Simulation summary

LaIrSbO (space group P4/nmm, #129), (1 0 0) surface, film thickness 6.3 Å / PBEsol / E_surf: 1.18 J m-2
Ba₃RhC₃N₃ (space group P6₃/m, #176), (0001) surface, film thickness 11.5 Å / optPBE-vdW / work function φ: 2.36 eV
B2 RuAl, hafnium atom occupying an aluminum lattice site, 1 in every 16 substituted / r2SCAN / substitutional energy: -0.37 eV
TaTiCo₄Al₁₀ (space group C2/m, #12) / HISS / V/N: 13.7 Å^3/atom